Computed values

1. rhombohedral ZrLi2TeO6 [R3], +1.6% biaxial strain in the (0001) plane: DFT-PBE mean electron mass 0.76 m_e
2. rhombohedral MgBaS2 [R-3m]: DFT-PBE mean electron mass 0.45 m_e
3. orthorhombic ZrHf2GeO8 [Amm2]: mBJ mean electron mass 0.84 m_e
4. SnGe4SiN8 [Pm], -2.4% uniaxial strain along [100], other dimensions held: PBE+D3(BJ) mean electron mass 0.28 m_e
5. trigonal Se [P3121]: PBE+D3(BJ) mean electron mass 0.09 m_e
6. zinc-blende ZnSe [F-43m], +3.6% biaxial strain in the (001) plane: DFT-PBEsol mean electron mass 0.08 m_e; vs experiment: unstrained ZnSe (cubic, F-43m): electron mass 0.16 m_e
7. MoSeTe, atomically thin sheet: DFT-PBEsol (remark: doubtful) mean electron mass 0.65 m_e
8. W3MoO12 [Amm2], +2.4% uniaxial strain along [010], other dimensions held: DFT-r2SCAN (remark: doubtful) mean electron mass 0.27 m_e
9. monoclinic AlPN2 [C2/m]: DFT (LDA) mean electron mass 0.57 m_e
10. TiO2-II [Pbcn]: mBJ (remark: doubtful) mean electron mass 1.79 m_e; vs experiment: TiO2 (anatase, I41/amd): electron mass 1 m_e (approximate)
11. cubic ZnRbF3: PW91 mean electron mass 0.43 m_e
12. orthorhombic Al4P3As [Amm2]: DFT-PBE mean electron mass 0.31 m_e
13. monoclinic Hf2BiKO6 [C2/m]: DFT-PBE mean electron mass 1.38 m_e
14. trigonal Ga3InS4 [P3m1]: PBE+D3(BJ) mean electron mass 0.18 m_e
15. cubic Na6AsPO8 [P23], at 7.5 GPa: DFT-PBEsol mean electron mass 0.47 m_e
16. monoclinic AlIn4P5 [Cm], -2.25% uniaxial strain along [010]: PBEsol+D3(BJ) mean electron mass 0.10 m_e